First-principles data

Ca2Pt2Ge in Fdd2, No. 43, (1 0 0)-oriented surface, slab thickness = 9.7 Å by r²SCAN => DOS within ~0.2 eV of E_F 0.526 states/eV per atom
V3Cr3Ge2 in R32, (10-10) surface, 9.4 Å film by LDA => electron work function 4.32 eV
BaPdRhGe2 in I-4m2, neutral Ge-on-Rh antisite, 25-atom cell, from the pure elements by vdW-DF2 (remark: doubtful: it includes the strain energy of another functional's geometry) => defect formation energy 1.96 eV
Hf3Ti7Ga3Sb3 in P-62m, No. 189 by vdW-DF3-opt1 => DOS within ~0.4 eV of E_F 0.769 states/eV per atom
WCo4Al in P-3m1, No. 164, (10-10)-oriented surface, slab thickness = 4.0 Å by EAM (force field) => surface energy σ 2.08 J/m2
Al3PAsSb in C2221 by PBEsol => enthalpy of formation -0.35 eV per atom
CsTl2NbTe2Se2 in Fmm2, No. 42 by PBEsol => hole conductivity effective mass (directional harmonic mean) 0.358 m₀, enthalpy of mixing ΔH_mix from the I-42m end members CsTl2NbTe4 and CsTl2NbSe4 -17.57 meV atom⁻¹
VIr5 in Cmmm, No. 65, (1 0 0)-oriented surface, slab thickness = 5.7 Å by PBEsol => calculated VBM–CBM gap 0.00 eV